First-principles data

Formula, System, Theory, Isotropic ¹⁷O hyperfine coupling a [MHz], Axial ¹⁷O hyperfine coupling b (A∥ = a + 2b) [MHz], Quadrupole coupling eQVzz/h of ¹⁷O [MHz], Net spin on the atom (in its Voronoi cell) [electrons]
alpha-Al2O3, "Os on the Al site, charge 0, spin 1/2, about C3 symmetry, nucleus: O with 3 Al at 1.82 to 1.96 Å and 1 Os at 2.02 Å, 2.02 Å from the atom with the most spin, mean of 3 alike", DD-PBE0 on HSE06 geometries, -2.68, -5.10, -3.17, 0.033